When the reaction HfCl4 → HfCl3* + Cl* at a full inhibitor layer of iodoethane (bound by EtI → C2H4* + I* + ½ H2; 2.5 per nm²), less one molecule per cell, on bare Ru(0001) (1.57 nm² cell) is calculated with optB88-vdW//r2SCAN+rVV10 (remark: not checked against measurements), the reaction energy (from the separated reactants to the adsorbed products) is -2.18 eV.